## BaHgSn (space group P63/mmc)
r2SCAN+rVV10 results
bulk modulus: 38 GPa